Calculated properties

crystal	symmetry	system	method	result
calcium beryllium zinc germanide (CaBeZnGe2)	P4/nmm, no. 129	(100) surface, film thickness 6.1 Å	DFT (LDA)	computed energy band gap 0.00 eV
SnSiGe2	R3m, no. 160	Si-site Al, sublattice concentration 1/7	DFT (LDA)	density of states N(E) averaged over approximately E_F ± 0.4 eV 0.120 states/eV per atom